We ran r2SCAN+U on Zn$_{2}$V$_{3}$O$_{8}$ (C2/m) and found that its magnetic moment is 0.00 μB per atom.
When Cu$_{2}$CdGeTeS$_{3}$ (Cm) is calculated with r2SCAN, the Frohlich mass (hole) is 0.71 m_e and the Frohlich mass (electron) is 0.11 m_e.
We ran r2SCAN on Ag$_{3}$SiF$_{7}$ (Cm) and found that its elastic constant (C44) is 20.1 GPa, its elastic constant (C55) is 12.7 GPa, its elastic constant (C66) is 12.8 GPa, its elastic constant (C15) is 0.4 GPa, its elastic constant (C25) is -8.5 GPa and its elastic constant (C35) is 3.1 GPa.
We ran r2SCAN on CuBSe2 (Pna21) (at 600 K) and found that its lattice thermal conductivity is 3.3 W/(m K), its isotopically pure lattice thermal conductivity is 3.3 W/(m K), its lattice thermal conductivity in 100 nm grains is 1.9 W/(m K), its lattice thermal diffusivity is 1.4 mm²/s, its isochoric heat capacity is 2.34 MJ/(m³ K) and its heat capacity weighted anharmonic linewidth percent of frequency is 3.1.